{"formula": "tetragonal Sn16PbCd7Be8P32", "sg": "P-4", "xc": "hybrid DFT (HSE06)", "calculated band gap [eV]": 0.40}
{"formula": "monoclinic PrSrLiTeO6", "sg": "Cm", "xc": "the study of doping limits (r2SCAN, against HSE06's band edges)", "n-type doping limit below the conduction-band bottom [eV]": 2.60, "p-type doping limit above the valence-band top [eV]": 2.10}
{"formula": "Al35SiAs36", "sg": "P-3m1", "xc": "DFT (r2SCAN)", "bulk modulus [GPa]": 93}
{"formula": "monoclinic palladium selenite", "sg": "P2_1/m", "case": "(0 0 1) surface plane", "xc": "band alignment (HSE06, as a correction to r2SCAN+rVV10)", "limiting barrier from CdTe by HSE06 [eV]": 0.51, "barrier for holes from CdTe by HSE06 at the most stable face [eV]": 0.68, "barrier for electrons from CdTe by HSE06 at the most stable face [eV]": 0.51}
{"formula": "tetragonal Sn2Ni2Nd", "sg": "P4/nmm", "case": "(2 0 1) surface plane, non-spin-polarized", "xc": "DFT (r2SCAN)", "work function [eV]": 3.85}
{"formula": "monoclinic Mg2Y13", "sg": "C2/m", "xc": "DFT (r2SCAN)", "largest atomic moment [μB]": 0.36, "magnetisation [T]": 0.00, "size of the spin polarisation at Fermi level [%]": 0.00}
{"formula": "LaAl3O6", "sg": "C2/c", "xc": "DFT (r2SCAN)", "density [g/cm³]": 4.02, "energy above competing phases [meV/atom]": 104, "cohesive energy [eV/atom]": 6.53}
{"formula": "orthorhombic MgCuCsS2", "sg": "Cmme", "xc": "hybrid DFT (HSE06)", "calculated band gap [eV]": 3.42}
{"formula": "G-phase Al16Ni7Ti6", "case": "(1 1 1) surface plane", "xc": "DFT (r2SCAN)", "adsorption energy of H by r2SCAN [eV]": -1.52}
{"formula": "tetragonal Al4PtOs3", "sg": "P4/mmm", "case": "(0 0 1) surface plane", "xc": "DFT (r2SCAN)", "work function [eV]": 4.45}
{"formula": "trigonal Zr9O2N4", "sg": "P-3c1", "case": "(01-13) surface plane", "xc": "DFT (r2SCAN)", "work function [eV]": 2.91}
{"formula": "rhombohedral BFO", "sg": "R-3", "xc": "r2SCAN+U", "formation energy [eV per atom]": -1.47}
{"formula": "triclinic In7Bi17O36", "sg": "P1", "case": "non-spin-polarized", "xc": "r2SCANh", "density [g/cm³]": 8.40}
{"formula": "A15 Ti3Ir", "sg": "Pm-3n", "xc": "DFT (r2SCAN)", "largest atomic moment [μB]": 0.34, "magnetisation [T]": 0.07, "size of the spin polarisation at Fermi level [%]": 1, "lead of parallel spins over the best other order [meV per magnetic atom]": -4}
{"formula": "orthorhombic SrLiBS3", "sg": "Pnma", "xc": "r2SCAN, averaged at 300 K, over all directions", "mean hole mass [mₑ]": 1.65}
{"formula": "tetragonal Pt3Ni2", "sg": "I4/mmm", "xc": "DFT (r2SCAN)", "shear modulus [GPa]": 99, "Young's modulus [GPa]": 261}